Relaxed structures from a DFT study of N on O's site next to N on O's site in HfO2 (Pca21)

They can include metastable forms and reference structures, such as a clean host or a free molecule. Learned potentials proposed many of the starting structures, and made any amorphous part.

A periodic cell (Hf48N2O94, charge +1, net moment 1 μB), relaxed in r2SCAN:
144
Lattice="-5.2462 -10.0603 5.0588 -5.2462 5.0301 -10.1176 5.2462 -5.0301 -10.1176" pbc="T T T"
Hf -0.069 -1.118 -17.823
O -1.4 -4.837 -16.4
O -1.4 0.011 -16.435
N 0.179 -2.315 -16.04
O -3.203 -2.844 -15.885
N 1.512 -2.648 -15.941
Hf -2.474 -6.227 -15.159
Hf -2.558 -1.104 -15.107
Hf 0.15 -4.113 -15.044
O -3.841 -5.214 -13.905
O -3.863 -0.177 -13.895
O -1.231 0.187 -13.918
O -1.259 -4.912 -13.82
O -4.533 -7.871 -13.395
O -4.515 -2.84 -13.375
O -1.878 -2.208 -13.442
O -1.915 -7.207 -13.344
O 0.666 -2.952 -13.247
Hf -5.421 -6.204 -12.654
Hf -2.785 -8.87 -12.649
Hf -0.167 -6.256 -12.563
Hf -2.794 -3.869 -12.628
Hf 2.456 -3.843 -12.624
Hf -0.162 -1.198 -12.645
Hf -2.783 1.197 -12.64
O -4.018 -10.129 -11.429
O -1.379 -9.835 -11.385
O -4.043 -5.219 -11.378
O 3.843 -4.839 -11.38
O -4.029 -0.203 -11.388
O -1.403 0.18 -11.393
O 1.227 -5.233 -11.343
O -1.411 -4.836 -11.339
O -5.969 -7.236 -10.866
O -3.315 2.165 -10.866
O -3.317 -7.861 -10.814
O -0.694 -7.192 -10.773
O -3.329 -2.859 -10.836
O 1.939 -2.867 -10.799
O -5.961 -2.175 -10.825
O -0.704 -2.165 -10.817
Hf -2.431 -11.155 -10.116
Hf -5.077 -8.882 -10.115
Hf 0.199 -8.891 -10.106
Hf -2.459 -6.192 -10.085
Hf 2.801 -6.196 -10.099
Hf -5.082 -3.86 -10.115
Hf 0.177 -3.855 -10.102
Hf -2.456 -1.173 -10.122
Hf -5.081 1.168 -10.146
O -3.86 -10.27 -8.858
O -6.467 -4.838 -8.862
O 4.023 -4.778 -8.865
O -3.848 -0.198 -8.854
O -1.233 0.204 -8.861
O -1.221 -9.842 -8.85
O -3.844 -5.216 -8.844
O 1.419 -5.227 -8.819
O -1.209 -4.824 -8.825
O -6.457 0.195 -8.84
O -4.494 2.196 -8.437
O -1.937 -12.214 -8.319
O -4.545 -7.894 -8.305
O 0.73 -7.889 -8.28
O -7.162 -7.187 -8.31
O -1.924 -7.183 -8.26
O 3.391 -7.192 -8.273
O -4.549 -2.866 -8.293
O 0.711 -2.865 -8.277
O -7.169 -2.166 -8.291
O -1.928 -2.158 -8.292
Hf -0.169 -11.221 -7.586
Hf -2.8 -8.884 -7.578
Hf 2.482 -8.876 -7.591
Hf -5.411 -6.194 -7.591
Hf -0.167 -6.199 -7.579
Hf -8.046 -3.868 -7.605
Hf -2.79 -3.856 -7.576
Hf 2.467 -3.863 -7.568
Hf -5.421 -1.185 -7.587
Hf -0.175 -1.166 -7.606
Hf -2.819 1.17 -7.633
O -4.026 -10.26 -6.327
O 1.226 -10.234 -6.32
O -1.4 -9.855 -6.325
O -9.273 -5.222 -6.341
O -4.029 -5.23 -6.318
O 1.189 -5.206 -6.298
O -6.648 -4.827 -6.331
O -1.413 -4.831 -6.306
O -3.999 -0.232 -6.317
O -1.438 0.234 -6.322
O -0.7 -12.212 -5.787
O -3.317 -7.902 -5.763
O -5.943 -7.2 -5.788
O -8.568 -2.862 -5.794
O -0.691 -2.143 -5.781
O -0.665 -7.188 -5.749
O -3.316 -2.881 -5.749
O 1.941 -2.895 -5.744
O -5.935 -2.149 -5.741
Hf 0.169 -13.898 -5.089
Hf -2.452 -11.223 -5.055
Hf -5.078 -8.89 -5.066
Hf 0.186 -8.886 -5.055
Hf -7.688 -6.209 -5.081
Hf -2.45 -6.206 -5.054
Hf -5.074 -3.863 -5.052
Hf 0.141 -3.835 -5.051
Hf -2.432 -1.187 -5.065
O -3.848 -10.252 -3.799
O -1.206 -9.854 -3.802
O -9.066 -5.195 -3.834
O -3.838 -5.236 -3.791
O -6.46 -4.849 -3.8
O -1.217 -4.846 -3.782
O -1.222 0.191 -3.794
O -3.812 -0.264 -3.743
O -7.164 -7.204 -3.269
O -1.909 -2.193 -3.256
O -1.932 -12.212 -3.231
O -4.553 -7.899 -3.243
O -1.925 -7.205 -3.233
O -4.557 -2.896 -3.205
O 0.701 -2.86 -3.242
Hf -2.804 -8.89 -2.528
Hf -5.424 -6.206 -2.538
Hf -0.19 -6.215 -2.513
Hf -2.792 -3.868 -2.528
Hf -0.175 -1.172 -2.531
O -4.045 -10.26 -1.269
O -1.417 -9.872 -1.266
O -4.035 -5.244 -1.253
O -1.419 -4.847 -1.256
O -3.355 -7.889 -0.714
O -6.053 -7.228 -0.732
O -3.314 -2.865 -0.701
O -0.704 -2.16 -0.719
Hf -2.462 -11.234 -0.007
Hf -5.094 -8.892 -0.004
Hf -2.464 -6.209 0.009
O -3.848 -10.254 1.249
O -3.84 -5.223 1.273
O -4.556 -7.888 1.808
